hexagonal MoP (P-6m2, hexagonal), lithium on the molybdenum site (LiMo); r2SCAN meta-GGA; net Bader charge of lithium: 0.86 e; local magnetic moment on Li: 0 μ_B; relaxation volume: 1.5 Å^3; shortest lithium-phosphorus distance: 2.49 Å; shortest lithium-molybdenum distance: 3.16 Å
hexagonal VN (P-6m2, hexagonal), lithium on the vanadium site (Li_{V}); r2SCAN meta-GGA; net Bader charge of lithium: 0.86 e; local magnetic moment on Li: 0.01 μ_B; relaxation volume: 0.2 Å^3; shortest lithium-nitrogen distance: 2.13 Å; shortest lithium-vanadium distance: 2.57 Å
orthorhombic MoN (Pnma, orthorhombic), Liᵢ migration, lattice constants b < c < a; r2SCAN meta-GGA; Bader charge of Li in the lowest-energy configuration: 0.78 e; magnetic moment of the lithium atom in the minimum-energy configuration: 0 μ_B; relaxation volume in the lowest-energy state: 6.6 Å^3; shortest Li–N interatomic distance in the most stable configuration: 1.74 Å; shortest Li–Mo interatomic distance in the most stable configuration: 2.25 Å
tetragonal Ta₄N₃ (I4/mmm, tetragonal), lithium on the tantalum site (LiTa), rocksalt superstructure with ordered vacancies, minimum over the inequivalent sites; r2SCAN meta-GGA; net Bader charge of lithium: 0.89 e; local magnetic moment on Li: 0 μ_B; relaxation volume: -2.6 Å^3; shortest lithium-nitrogen distance: 2.15 Å